DFT results

FePS (P21/c) was studied in r2SCAN meta-GGA, where its conduction-band effective mass 30° off the bc-plane normal equals 1.1 m_0, its electron mass 30° off the c-axis equals 2.9 m_0 and its electron effective mass m_e* along the b direction equals 3.7 m_0. Within r2SCAN+rVV10, CuGaTe4Cl4 (P21/c) is found to have a Cu 3d orbital occupancy per atom of 9.8, a normalized first moment of the occupied Cu 3d projected density of states about the VBM of -2.14 eV, a Ga 4s orbital occupancy per atom of 0.9, a normalized first moment of the occupied Ga 4s projected density of states about the VBM of -9.85 eV, a Ga 4p orbital occupancy per atom of 1.5 and a Te 5s orbital occupancy per atom of 1.9. VNiPt2 (Pmmn) was studied in r2SCAN meta-GGA, where its CIELAB lightness L* equals 87, its redness (a*) equals 0.00, its b* (CIELAB color) equals 0.00 and its chroma (C*_ab) equals 1. Within r2SCAN meta-GGA, Y3HfNi8 (R3m) is found to have a mean Bader basin volume V_Bader of Y of 14.2 Å³, a mean Bader basin volume V_Bader of Hf of 14.8 Å³ and a mean Bader basin volume V_Bader of Ni of 14.8 Å³. Within r2SCAN meta-GGA, La4CoPd (C2/c) is found to have a m(Co) of 0.75 μ_B. Ba2Pt2Sb (C2/c) was studied in r2SCAN+rVV10, where its ⟨ε_2^inter⟩ (800–2500 nm) equals 16. La2PtSi3 (Fmmm) was studied in r2SCAN meta-GGA, where its elastic modulus c44 equals 56.2 GPa, its elastic modulus c55 equals 74.4 GPa and its elastic modulus c66 equals 57.7 GPa. RuCuZn (P4/nmm) was studied in r2SCAN meta-GGA (remark: metallic, and in good metals electrons carry most of the heat), where its B/G equals 2.42, its P-wave velocity V_P equals 5.20 km/s, its transverse elastic wave velocity v_t equals 2.68 km/s, its mean acoustic wave velocity equals 3.01 km/s, its Debye temperature θ_D equals 382 K and its glass limit of κ_lat equals 1.1 W/m·K. L11 PtCu (R-3m) was studied in r2SCAN meta-GGA, where its (ρλ)_max (worst transport axis) equals 15.5 ×10⁻¹⁶ Ω m². NaScGe2O6 (C2/c) was studied in r2SCAN meta-GGA, where its minimum Ge–O interatomic distance equals 1.72 Å, its minimum Sc–O interatomic distance equals 2.02 Å and its minimum Na–O interatomic distance equals 2.47 Å. Within r2SCAN+U, BaMn2O3 (Immm) is found to have an average Ba Bader charge of 1.51 e, an average Mn Bader charge of 1.43 e and an average O Bader charge of -1.46 e. Ba7Pd4Au (Cm) was studied in r2SCAN meta-GGA, where its E_form equals -0.52 eV atom⁻¹.